An H atom (neighbours Ga at 1.79 Å (which has 4 O), In at 1.84 Å (5 O); nearest O at 2.47 and 2.49 Å) at an O vacancy with one H 4.2 Å away (charge 0; as H on metal; the missing O was bonded to 1 In and 2 Ga; the metals nearest to the vacant site are In at 1.9 Å, Zn at 2.0 Å, In at 2.4 Å, In at 2.5 Å and Ga at 3.4 Å) in amorphous In-Ga-Zn-O (In:Ga:Zn = 4:1:1) was studied in r²SCAN (remark: not checked against measurements; a learned potential made the glass; the structure isn't a minimum in HSE06; this form is never the stable one in HSE06), where its isotropic hyperfine constant A_iso of ¹H equals 9.1 MHz, its ¹H HFCC (smallest-magnitude principal component) equals 8.3 MHz, its intermediate-magnitude principal value of the ¹H hyperfine tensor equals 8.6 MHz and its A_max(¹H) (hyperfine principal value of largest magnitude) equals 10.4 MHz.